compound & space group & functional & result \\
\hline
ZrS5 & Cmcm & MACE-MPA-0+D3(BJ) (machine-learned potential) & formation enthalpy -0.77 eV atom⁻¹ \\
AuCl3 & P21/c & evGW@r2SCAN & calculated bandgap 3.93 eV \\